DFT results

hydrogen-covered silicon (001) 2×1 surface, reaction SnCl4(g) + H* → SnCl3* + HCl(g) (exchange with a surface group; the two bonds swap partners) at a surface Ge atom next to Ge, 2.36 nm² cell
functional: transition-state theory on rev-vdW-DF2//r2SCAN+rVV10
remark: not checked against measurements; other bonds change too
decadic logarithm of the rate per available site in 1/s, from the gas phase over the barrier, at 1 Torr and 400 °C: -2.5
decadic logarithm of the rate per available site in 1/s, from the gas phase over the barrier, at 1 Torr and 600 °C: -1.4
decadic logarithm of the rate per available site in 1/s, from the gas phase over the barrier, at 1 Torr and 800 °C: -0.7
decadic logarithm of the rate per available site in 1/s, from the gas phase over the barrier, at 1 Torr and 1000 °C: -0.1
base-10 logarithm of the rate constant (s⁻¹) at 400 °C, with the adsorbed state as the initial state: 6.4
base-10 logarithm of the rate constant (s⁻¹) at 600 °C, with the adsorbed state as the initial state: 7.9

F-covered amorphous SiO2 (4.1 F atoms/nm²), etch step (*O)2SiF2 + Cl(g) → (*O)SiClF2 + *O• (Cl• breaking the Si-O back bond, from the Si side; once the site has reacted with 1 HF), at a site where one Si atom starts bonded to F at 1.56, F at 1.57, O at 1.60, O at 1.60 Å, 1.45 nm² cell
functional: transition-state theory on ωB97M-V//r2SCAN+rVV10
remark: r2SCAN+rVV10 missed its lab check on barriers; one patch of a glass that a learned potential made; one site of one small amorphous model; semilocal DFT tends to lower or remove radicals' barriers; the surface is metastable, as it has a lower form; without the halogen atom's spin-orbit coupling
log10 of the rate in s⁻¹ at which a free site reacts over the barrier with the gas at 1 Torr, 25 °C: -16.9
log10 of the rate in s⁻¹ at which a free site reacts over the barrier with the gas at 1 Torr, 250 °C: -8.1
log10 of the rate in s⁻¹ at which a free site reacts over the barrier with the gas at 1 Torr, 600 °C: -3.3

Si(100)-(2×1):H with one H on each dimer atom, etch step H2O2(g) → H2O (near the surface, with no covalent bond to it) + O (on its neighbour Si and the site's own Si), with the surface's Si-Si (the named bond) parted (the first reaction of H2O2 near the Si-Si back bond of (*Si)2SiF2; once the site has reacted with 1 HF), 1.18 nm² cell
functional: transition-state theory on HSE06-D3(BJ)//r2SCAN+rVV10 with a CCSD(T) cluster correction
remark: r2SCAN+rVV10 missed its lab check on barriers; another bond may react more easily
log10 of the rate in s⁻¹ at which a free site reacts over the barrier with the gas at 1 Torr, 25 °C: -8.6
log10 of the rate in s⁻¹ at which a free site reacts over the barrier with the gas at 1 Torr, 250 °C: -4.0
log10 of the rate in s⁻¹ at which a free site reacts over the barrier with the gas at 1 Torr, 600 °C: -1.4
base-10 logarithm of the forward rate constant in s⁻¹ at 25 °C, with the adsorbed state as the initial state: -2.4
base-10 logarithm of the forward rate constant in s⁻¹ at 250 °C, with the adsorbed state as the initial state: 3.8
base-10 logarithm of the forward rate constant in s⁻¹ at 600 °C, with the adsorbed state as the initial state: 7.1